At the HSE06 (partly with r2SCAN force constants) + T-matrix and Boltzmann transport level, an Y-for-C substitution in 4H-SiC (4H, C(k) site, q = +3, off-center Y (vacancy-interstitial-like), no phonon-carrier scattering, n_def = 1×10²⁰ cm⁻³, orientational average) (remark: the same calculation in r2SCAN missed its lab check on dopants that give free carriers; the defect's scattering is probably a little low; from a small supercell, whose images affect the defect strongly) shows a κL at 200 K of 209 W/m-K, a κL at 400 K of 99.8 W/m-K and a κL at 600 K of 71.6 W/m-K.